Computed values

| crystal | symmetry | method | remark | energy relative to the composition-weighted average of Cd2Ge2PAs3 and Cd2Ge2PBi3 in their C2 forms [meV/atom] |
|---|---|---|---|---|
| ordered CdGeP0.5As0.5Bi | No. 5 | AM05 | doubtful: it includes the strain energy of another functional's geometry | 33.79 |